Computed values

compound & space group & case & theory & atomic volume [Å³ per atom] \\
\hline
InBNP & P3m1, #156 & at 12 gigapascals & PBEsol & 12.7 \\